crystal; symmetry; system; method; result
cadmium thiogallate; #111; -; HSE06+D3; formation enthalpy -0.8 eV per atom
Si: the Si(001) surface with 1 N, 3 P and 2 H added, and 3 Si removed, structure f4617f; -; -; PBEsol; energy difference ΔE with respect to the starting configuration -0.37 eV
NaCoS2(10-12) slab; #164; NM calculation; r²SCAN+rVV10; IP 4.6 eV
YThRu2; #221; -; r²SCAN+rVV10; formation enthalpy -0.4 eV per atom